Computed values

According to r²SCAN-D4//ωB97X-D3(BJ), the gas-phase dissociation GeMeBr2 → GeBr2 + CH3 (remark: not checked against measurements) has a bond dissociation energy at 0 K of 1.28 eV.

According to RPBE//rev-vdW-DF2, the reaction SiCl2I* → SiClI* + Cl* on Si-terminated NiSi2(111) has an activation barrier from the adsorbed reactant of 1.00 eV.

According to transition-state theory on r²SCAN+rVV10, the reaction [CH3O3S]* + HfCl4 → Cl* + [CH3O3S]HfCl3* at a full inhibitor layer of methanesulfonic acid (bound by MeSO3H → CH3SO3* + ½ H2; 6.1 per nm²), less one molecule per cell, on clean W(110) surface (1.48 nm² cell, gas at 10 Pa) (remark: not checked against measurements; an unconfirmed saddle; the product can fall back, so it assumes a further step that takes 1 s; with estimated vibrations) has a log10 of the net rate per site in s⁻¹, ignoring competing reactions (150 °C) of -8.1, a log10 of the net rate per site in s⁻¹, ignoring competing reactions (250 °C) of -8.8 and a log10 of the net rate per site in s⁻¹, ignoring competing reactions (350 °C) of -9.6.

According to DFT-HSE06, B replacing O (B<sub>O</sub>) in YAG (Y<sub>3</sub>Al<sub>5</sub>O<sub>12</sub>) has a zero phonon line (hole capture at charge +2) of 4.02 eV, a relaxation energy (hole capture at charge +2) of 1.79 eV, an emission peak if radiative (hole capture at charge +2) of 2.24 eV and an emission width at 300 K (hole capture at charge +2) of 0.94 eV.

According to DFT-r2SCAN, a Zn atom (bonded to 4 O; 3.53 Å from the defect) at interstitial H (charge +1; as a hydroxyl; nearest metals In at 2.3 Å, Zn at 2.5 Å, In at 2.6 Å, Zn at 3.0 Å and In at 3.1 Å) in a-In–Ga–Zn–O with cation ratio In:Ga:Zn = 2:1:3 (remark: such values missed their lab check; a learned potential made the glass; the sign means little, as η is near 1) has a quadrupole coupling C_Q of ⁶⁷Zn of 9.1 MHz and a field-gradient asymmetry η of 0.90.

At the rev-vdW-DF2//r²SCAN+rVV10 level, the etch step *AlCl2 + *Cl → AlCl3(g) (the Al is an adatom, and takes Cl from the terrace) on NiAl(110), terrace coverage 4.3 Cl/nm² (0.92 nm² cell) (remark: not checked against measurements) shows a reaction energy (to the separated products) of 1.71 eV, a reaction energy (to the adsorbed products, before desorption) of -0.09 eV and a desorption energy of the gaseous product of 1.80 eV.

According to ωB97M-V/SMD//B3LYP-D4, the first intermediate in the aqueous cleavage of the Si-N bond of Si(OSi(OH)3)(OH)2-NHSiH3 (a cluster model of nitride with silica on it) by F⁻ (3 further explicit waters, etchant at 1 mol/L, associative path; at this point: adduct) has a Si-N Wiberg bond order (bond to the leaving group) of 0.75, an intrinsic atomic orbital charge on the central Si of 1.86 e, an intrinsic atomic orbital charge on the leaving N of -1.19 e and a Si-F Wiberg bond order (new bond) of 0.43.

According to DFT-r2SCAN, interstitial H in amorphous InGaZnO4 of low density (5.24 g/cm³) (charge -1, with H bonded to Zn at 1.73 Å, Ga at 1.83 Å, and 2.62 Å from the nearest O) (remark: a learned potential made the glass; this method's wavenumbers just missed their lab check) has a highest harmonic wavenumber of H of 1406 cm-1 and a Bader charge of H of -0.48 e.

At the DFT-PBEsol level, W_4/ML-WS<sub>2</sub> (ML = monolayer) (unreacted with the surface) (remark: the same calculation in r2SCAN+rVV10 missed its lab check; rests on an intact structure that is metastable against reacting with the surface) shows an energy of the heaped or upright form less the flat-lying form of -1.49 eV.

At the PBEsol on r²SCAN geometries level, Re at an Ta site in a-Ru<sub>50</sub>Ta<sub>50</sub> (mean over sites) (remark: not checked against measurements; a learned potential made the glass; only 2 sites gave a value) shows a substitution energy (against bulk Re and bulk Ta) of 0.58 eV.

At the DLPNO-CCSD(T)/CBS//B3LYP-D4 plus ωB97M-V/SMD solvation level, the aqueous cleavage of the Si-N bond of Si(NH2)2F-NH2 (a cluster model of silicon nitride) by F⁻ (3 further explicit waters, etchant at 1 mol/L, an alternative to the lowest path found, associative path) (remark: this method missed its lab check; ωB97M-V's Si-N barriers are far below those from measured etch rates) shows a Gibbs energy barrier at 25 °C (largest rise from the reactants or any minimum reached first) of 86.8 kJ/mol.

According to PBEsol on r²SCAN+rVV10 geometries, BaTiO<sub>3</sub> with the perovskite structure ((110) film at -2% biaxial strain, space group Amm2, pseudocubic axes a ≤ b) (remark: this method missed its lab check) has an optical permittivity along a of 5.97, an optical permittivity along b of 5.97 and an optical permittivity along c of 6.40.